Computed values

[r2SCAN+rVV10] C14H24N6O12S2Zn in P-1, #2: V_zz(Zn) = -1.01 ×10²¹ V/m², Zn-site field-gradient asymmetry parameter = 0.71, magnitude of the Zn quadrupole coupling constant = 2.98 MHz, Zn NQR frequency ν_NQR (highest line) = 0.829 MHz, V_zz(S) = -21.1 ×10²¹ V/m², S-site field-gradient asymmetry parameter = 0.45
[r²SCAN] SnGaMg6 in Amm2, #38: V_zz(Ga) = 4.93 ×10²¹ V/m², Ga-site field-gradient asymmetry parameter = 0.11, magnitude of the Ga quadrupole coupling constant = 20.4 MHz, Ga NQR frequency ν_NQR (highest line) = 10.2 MHz, V_zz(Sn) = 4.38 ×10²¹ V/m², Sn-site field-gradient asymmetry parameter = 0.38
[r²SCAN] In3SeS3 in I-43m, #217: V_zz(S) = -3.36 ×10²¹ V/m², S-site field-gradient asymmetry parameter = 0.04, magnitude of the S quadrupole coupling constant = 5.65 MHz, S NQR frequency ν_NQR (highest line) = 2.82 MHz
[r²SCAN] LiAcNbN3 in C2/c: V_zz(Li) = -0.124 ×10²¹ V/m², Li-site field-gradient asymmetry parameter = 0.24, magnitude of the Li quadrupole coupling constant = 0.120 MHz, Li NQR frequency ν_NQR (highest line) = 0.061 MHz, V_zz(Ac) = -11.1 ×10²¹ V/m², Ac-site field-gradient asymmetry parameter = 0.32
[r²SCAN] CoLuGe in Pnma, #62: V_zz(Lu) = -9.52 ×10²¹ V/m², Lu-site field-gradient asymmetry parameter = 0.46, magnitude of the Lu quadrupole coupling constant = 804 MHz, Lu NQR frequency ν_NQR (highest line) = 168 MHz, V_zz(Co) = -5.92 ×10²¹ V/m², Co-site field-gradient asymmetry parameter = 0.69
[r2SCAN+rVV10] C17H11Cl2N3Zn in P-1, #2: V_zz(Zn) = 5.89 ×10²¹ V/m², Zn-site field-gradient asymmetry parameter = 0.25, magnitude of the Zn quadrupole coupling constant = 17.4 MHz, Zn NQR frequency ν_NQR (highest line) = 5.15 MHz
[r2SCAN+rVV10] C18H24F12N8NiP2 in P-1: V_zz(Ni) = -1.76 ×10²¹ V/m², Ni-site field-gradient asymmetry parameter = 0.52, magnitude of the Ni quadrupole coupling constant = 6.88 MHz, Ni NQR frequency ν_NQR (highest line) = 3.59 MHz, V_zz(P) = -0.47 ×10²¹ V/m², P-site field-gradient asymmetry parameter = 0.87
[r2SCAN+rVV10] C14H12N2O in P-1, #2: V_zz(O) = 13.7 ×10²¹ V/m², O-site field-gradient asymmetry parameter = 0.23, magnitude of the O quadrupole coupling constant = 8.47 MHz, O NQR frequency ν_NQR (highest line) = 2.51 MHz
[r²SCAN] SnAl2Ti5 in I4/mcm, #140: V_zz(Al) = -1.85 ×10²¹ V/m², Al-site field-gradient asymmetry parameter = 0.39, magnitude of the Al quadrupole coupling constant = 6.56 MHz, Al NQR frequency ν_NQR (highest line) = 1.92 MHz, V_zz(Sn) = 2.09 ×10²¹ V/m², Sn-site field-gradient asymmetry parameter = 0.41
[r²SCAN] ZnRuLa in P-62m, #189: V_zz(La) = 9.98 ×10²¹ V/m², La-site field-gradient asymmetry parameter = 0.55, magnitude of the La quadrupole coupling constant = 49.7 MHz, La NQR frequency ν_NQR (highest line) = 10.3 MHz, V_zz(Zn) = -2.06 ×10²¹ V/m², Zn-site field-gradient asymmetry parameter = 0.68
[r²SCAN] MnKRb2H6 in Fm-3m, #225: V_zz(H) = 0.87 ×10²¹ V/m², H-site field-gradient asymmetry parameter = 0.21, magnitude of the H quadrupole coupling constant = 0.060 MHz, H NQR frequency ν_NQR (highest line) = 0.048 MHz
[r2SCAN+U+rVV10] Rb2NiBr2Cl2 in Cmmm: V_zz(Rb) = 1.50 ×10²¹ V/m², Rb-site field-gradient asymmetry parameter = 0.19, magnitude of the Rb quadrupole coupling constant = 4.85 MHz, Rb NQR frequency ν_NQR (highest line) = 2.44 MHz, V_zz(Ni) = -16.3 ×10²¹ V/m², Ni-site field-gradient asymmetry parameter = 0.15
[r²SCAN] ZnNiCa2 in P2_1/m, #11: V_zz(Ni) = 1.48 ×10²¹ V/m², Ni-site field-gradient asymmetry parameter = 0.45, magnitude of the Ni quadrupole coupling constant = 5.82 MHz, Ni NQR frequency ν_NQR (highest line) = 3.00 MHz, V_zz(Zn) = -5.07 ×10²¹ V/m², Zn-site field-gradient asymmetry parameter = 0.89
[r²SCAN] AgBiCr2O8 in P-3m1: V_zz(Cr) = -0.43 ×10²¹ V/m², Cr-site field-gradient asymmetry parameter = 0.00, magnitude of the Cr quadrupole coupling constant = 1.56 MHz, Cr NQR frequency ν_NQR (highest line) = 0.778 MHz
[r²SCAN] GaMgYGe2 in P3m1, #156: V_zz(Ga) = -1.05 ×10²¹ V/m², Ga-site field-gradient asymmetry parameter = 0.00, magnitude of the Ga quadrupole coupling constant = 4.32 MHz, Ga NQR frequency ν_NQR (highest line) = 2.16 MHz
[r²SCAN] Rh4La3CaO12 in Pm, #6: V_zz(Ca) = -2.92 ×10²¹ V/m², Ca-site field-gradient asymmetry parameter = 0.06, magnitude of the Ca quadrupole coupling constant = 2.88 MHz, Ca NQR frequency ν_NQR (highest line) = 0.618 MHz
[r2SCAN+rVV10] BaSb2S4 in Cc, #9: V_zz(Ba) = 6.20 ×10²¹ V/m², Ba-site field-gradient asymmetry parameter = 0.31, magnitude of the Ba quadrupole coupling constant = 35.4 MHz, Ba NQR frequency ν_NQR (highest line) = 18.0 MHz
[r2SCAN+U] GaFeCu2O4 in P-3m1, #164: V_zz(Cu) = -8.06 ×10²¹ V/m², Cu-site field-gradient asymmetry parameter = 0.00, magnitude of the Cu quadrupole coupling constant = 42.9 MHz, Cu NQR frequency ν_NQR (highest line) = 21.4 MHz, V_zz(Fe) = 2.62 ×10²¹ V/m², Fe-site field-gradient asymmetry parameter = 0.04
[r2SCAN+rVV10] C13H16AgClN2 in P-1, #2: V_zz(Ag) = -24.4 ×10²¹ V/m², Ag-site field-gradient asymmetry parameter = 0.50, V_zz(Cl) = 7.86 ×10²¹ V/m², Cl-site field-gradient asymmetry parameter = 0.48, magnitude of the Cl quadrupole coupling constant = 15.5 MHz, Cl NQR frequency ν_NQR (highest line) = 8.05 MHz
[r²SCAN] RuYBN in P4/nmm, #129: V_zz(Y) = -8.62 ×10²¹ V/m², Y-site field-gradient asymmetry parameter = 0.00, V_zz(Ru) = 5.92 ×10²¹ V/m², Ru-site field-gradient asymmetry parameter = 0.00, magnitude of the Ru quadrupole coupling constant = 65.8 MHz, Ru NQR frequency ν_NQR (highest line) = 19.7 MHz
[r2SCAN+U] K2Pu3O14Se2 in P-1, #2: V_zz(K) = -1.16 ×10²¹ V/m², K-site field-gradient asymmetry parameter = 0.33, magnitude of the K quadrupole coupling constant = 1.69 MHz, K NQR frequency ν_NQR (highest line) = 0.862 MHz, V_zz(Se) = -35.0 ×10²¹ V/m², Se-site field-gradient asymmetry parameter = 0.07
[r²SCAN] AgAlSnS4 in I-4: V_zz(Ag) = 4.08 ×10²¹ V/m², Ag-site field-gradient asymmetry parameter = 0.00, V_zz(Al) = 0.81 ×10²¹ V/m², Al-site field-gradient asymmetry parameter = 0.00, magnitude of the Al quadrupole coupling constant = 2.89 MHz, Al NQR frequency ν_NQR (highest line) = 0.866 MHz
[r²SCAN] HfNiSr2S5 in Cmc2_1, #36: V_zz(Ni) = 7.74 ×10²¹ V/m², Ni-site field-gradient asymmetry parameter = 0.26, magnitude of the Ni quadrupole coupling constant = 30.3 MHz, Ni NQR frequency ν_NQR (highest line) = 15.3 MHz, V_zz(Hf) = -20.1 ×10²¹ V/m², Hf-site field-gradient asymmetry parameter = 0.51
[r2SCAN+U] MnPtIrO6 in P-31c: V_zz(Mn) = 1.39 ×10²¹ V/m², Mn-site field-gradient asymmetry parameter = 0.00, magnitude of the Mn quadrupole coupling constant = 11.1 MHz, Mn NQR frequency ν_NQR (highest line) = 3.33 MHz, V_zz(O) = -10.2 ×10²¹ V/m², O-site field-gradient asymmetry parameter = 0.39
[r²SCAN] PdIrCa in Imma, #74: V_zz(Ca) = -0.74 ×10²¹ V/m², Ca-site field-gradient asymmetry parameter = 0.26, magnitude of the Ca quadrupole coupling constant = 0.725 MHz, Ca NQR frequency ν_NQR (highest line) = 0.154 MHz, V_zz(Pd) = -11.2 ×10²¹ V/m², Pd-site field-gradient asymmetry parameter = 0.38
[r2SCAN+U] PuPbAgCl6 in P4_2nm, #102: V_zz(Ag) = -0.83 ×10²¹ V/m², Ag-site field-gradient asymmetry parameter = 0.25, V_zz(Pb) = 5.56 ×10²¹ V/m², Pb-site field-gradient asymmetry parameter = 0.54
[r2SCAN+U] Gd211 in Pnma, #62: V_zz(Ba) = 11.3 ×10²¹ V/m², Ba-site field-gradient asymmetry parameter = 0.12, magnitude of the Ba quadrupole coupling constant = 64.5 MHz, Ba NQR frequency ν_NQR (highest line) = 32.3 MHz, V_zz(Cu) = -13.5 ×10²¹ V/m², Cu-site field-gradient asymmetry parameter = 0.01
[r²SCAN] AgMg3Ba2 in R-3m, #166: V_zz(Ba) = -4.98 ×10²¹ V/m², Ba-site field-gradient asymmetry parameter = 0.00, magnitude of the Ba quadrupole coupling constant = 28.4 MHz, Ba NQR frequency ν_NQR (highest line) = 14.2 MHz, V_zz(Mg) = 0.48 ×10²¹ V/m², Mg-site field-gradient asymmetry parameter = 0.61
[r²SCAN] Ga8PtMg2 in P4/mmm, #123: V_zz(Mg) = 0.37 ×10²¹ V/m², Mg-site field-gradient asymmetry parameter = 0.00, magnitude of the Mg quadrupole coupling constant = 1.77 MHz, Mg NQR frequency ν_NQR (highest line) = 0.531 MHz
[r²SCAN] Al2Au3Mn in Cmmm, #65: V_zz(Mn) = 0.99 ×10²¹ V/m², Mn-site field-gradient asymmetry parameter = 0.38, magnitude of the Mn quadrupole coupling constant = 7.93 MHz, Mn NQR frequency ν_NQR (highest line) = 2.31 MHz
[r2SCAN+rVV10] ZnKCsI4 in P2_1/m, #11: V_zz(Cs) = 3.08 ×10²¹ V/m², Cs-site field-gradient asymmetry parameter = 0.65, magnitude of the Cs quadrupole coupling constant = 0.255 MHz, Cs NQR frequency ν_NQR (highest line) = 0.052 MHz, V_zz(K) = -0.81 ×10²¹ V/m², K-site field-gradient asymmetry parameter = 0.77
[r2SCAN+U] Fe5Bi4SrO15 in P1, #1: V_zz(Sr) = 5.87 ×10²¹ V/m², Sr-site field-gradient asymmetry parameter = 0.62, magnitude of the Sr quadrupole coupling constant = 43.3 MHz, Sr NQR frequency ν_NQR (highest line) = 6.99 MHz